{"compound": "solid La2(C4H14NSi2)6 (C4H14NSi2 has SMILES C[SiH](C)[N-][SiH](C)C)", "system": "crystalline molecular solid, P-1 symmetry, primitive-cell Z = 2", "method": "rev-vdW-DF2", "frequency of the lowest optical mode at the Γ point [cm⁻¹]": 13}